Simulation summary

a cesium silver antimony chloride double perovskite(1 1 1) slab (Fm-3m) (outermost layer a half layer of Ag, subsurface CsCl3, from the bulk band edges) was studied in r2SCAN+rVV10, where its ionization energy equals 4.99 eV. Within HSE, a CaBiVO5(0 0 1) slab (Pbca) (outermost layer O, subsurface O, from the bulk band edges) is found to have an ionization energy of 7.71 eV. Within HSE, a Ba2SiTe4(1 0 -1) slab (P2_1/m) (outermost layer Ba, subsurface Te, from the bulk band edges) is found to have an ionization energy of 4.36 eV. Within HSE, the (1 0 0) face of Bi2Pt2O7 (bismuth platinate) (Fd-3m) (outermost layer a half layer of Bi2Pt2, subsurface O, from the bulk band edges) is found to have an ionization energy of 5.12 eV. a marcasite-type ruthenium ditelluride(1 1 0) slab (outermost layer Te, subsurface Te and 2 Ru, from the bulk band edges) was studied in HSE, where its ionization energy equals 5.06 eV. a Sr3SbP(0 1 0) slab (Pnma) (outermost layer a half layer of SrSb, subsurface Sr, from the bulk band edges) was studied in r2SCAN+rVV10, where its ionization energy equals 3.78 eV. a Ge3As2Se6(01-18) slab (R-3m) (outermost layer a half layer of Ge, subsurface Se, Ge, Se and As, from the bulk band edges) was studied in r2SCAN+rVV10, where its ionization energy equals 4.66 eV. a CaZn3(CO3)4(11-23) slab (R32) (outermost layer O (out of 3 O), subsurface a half layer of Zn, C, 2 O, a half layer of O, O, ZnC (out of ZnC2), 3 O, a half layer of O and C, from the bulk band edges) was studied in HSE, where its ionization energy equals 8.01 eV.